First-principles data

HSE06 with independent particles, at long wavelengths gives ReO3-type ScF3 a HSE06 independent-particle birefringence in the long-wavelength limit of 0.000 and a static refractive index (HSE06, independent-particle approximation) of 1.40. In experiments on ScF3 (Pm-3m), the refractive index is 1.401 (at 589 nm, only one index listed).
HSE06 with independent particles, at long wavelengths predicts that Rb2MnF6 [P63mc] has a HSE06 independent-particle birefringence in the long-wavelength limit of 0.002 and a static refractive index (HSE06, independent-particle approximation) of 1.50. As measured, Rb2MnF6 (P63mc) has a refractive index of 1.5 (hexagonal, K2MnF6 type, approximate, mean of weakly birefringent crystal).
HSE06 with independent particles, at long wavelengths predicts that calcite-type FeBO3 has a HSE06 independent-particle birefringence in the long-wavelength limit of 0.054 and a static refractive index (HSE06, independent-particle approximation) of 1.99. In experiments on FeBO3 (R-3c), the refractive index is 2.1 (calcite type, single crystal, at 525 nm).